[r2SCAN meta-GGA] In3Ga2Sb3Te3 [Pmm2]: heat of formation = -0.31 eV/atom
[DFT (PBEsol)] Na2YBiTeSe3 [Pm]: heat of formation = -1.14 eV/atom
[r2SCAN+D3(BJ)] ordered Cd0.25Hg0.25Zn0.5Te [I-4]: heat of formation = -0.44 eV/atom
[r2SCAN meta-GGA] NbWSSe3 [P3m1] (remark: doubtful: it includes the strain energy of another functional's geometry): heat of formation = -0.81 eV/atom
[r2SCAN meta-GGA] Rh3In4 [R-3m]: heat of formation = -0.49 eV/atom
[r2SCAN-L] Zr4Al [I4/m]: heat of formation = -0.18 eV/atom
[PET-OMat-S+D3(BJ) (machine-learned potential)] ordered Ga0.25Al0.75Sb0.25As0.75 [P3m1]: heat of formation = -0.26 eV/atom
[PET-MAD-S 1.6 (machine-learned potential)] Ca4SeS2Te [Pmmm]: heat of formation = -2.25 eV/atom
[TPSS] Sn2CSi5 [P-42m]: heat of formation = 0.38 eV/atom
[MACE-MPA-0 (machine-learned potential)] Al2In2NP2As [Pm]: heat of formation = -0.40 eV/atom
[r2SCAN-L] BaMgO2 [P4/nmm]: heat of formation = -2.78 eV/atom
[SCAN] RbTlHfF6 [P312]: heat of formation = -3.41 eV/atom
[r2SCAN meta-GGA] YScAl4 [F-43m]: heat of formation = -0.56 eV/atom
[DFT (PBEsol)] Cd6Be2Se5Te3 [P3m1]: heat of formation = -0.44 eV/atom
[DFT-LDA] RbPTe3 [Immm] (remark: doubtful: it includes the strain energy of another functional's geometry): heat of formation = -0.23 eV/atom
[DFT (PBEsol)] Al4HfTiO10 [Amm2]: heat of formation = -3.13 eV/atom
[HSE06 hybrid DFT] BaAl4Ge2Si [P4/mmm] (remark: doubtful: it includes the strain energy of another functional's geometry): heat of formation = -0.18 eV/atom
[PET-MAD-S 1.6 (machine-learned potential)] TiSi3C4 [P3m1]: heat of formation = -0.28 eV/atom
[rev-vdW-DF2] NbW2Pd3 [P4/mmm] (remark: doubtful: it includes the strain energy of another functional's geometry): heat of formation = -0.03 eV/atom
[r2SCAN meta-GGA] Mg2PdAg [Fm-3m]: heat of formation = -0.46 eV/atom
[HSE06+D3(BJ)] ZrSHCl [R3m]: heat of formation = -1.58 eV/atom
[rev-vdW-DF2] Cu2CdGeTe2Se2 [Fmm2]: heat of formation = -0.19 eV/atom
[r2SCAN meta-GGA] La2InSi [Amm2]: heat of formation = -0.69 eV/atom
[PET-MAD-S 1.6 (machine-learned potential)] Tl4InBr3I2 [C2/m]: heat of formation = -0.94 eV/atom